Simulation summary

Formula  Space group  Method  Energy spacing of the two uppermost valence bands [eV]
strontium tin bismuth phosphide (Sr2SnBiP)  #11  r2SCAN+rVV10  0.37